Simulation summary

r2SCAN ΔSCF on r2SCAN+rVV10 geometries gives a surface Co atom (bonded to 9 Co, and to 2 C of the adsorbate; 0.1 Å above the adsorbate-free surface's top heavy atom; one of 2 alike) beside reacted thiophene (rearranged) on uncovered (0001) face of cobalt (coverage 1.19 × 10¹⁴ cm⁻²) (remark: its lab check passed, but had no case like this; other products may be lower; about the mean of a spin-split line) a Co 2p3/2 relative binding energy (substrate line set to zero) of -0.01 eV, a Co 2p3/2 CLS in the initial-state approximation, relative to the substrate peak of -0.09 eV and a core-hole screening contribution to the Co 2p3/2 BE shift relative to the substrate signal of 0.08 eV.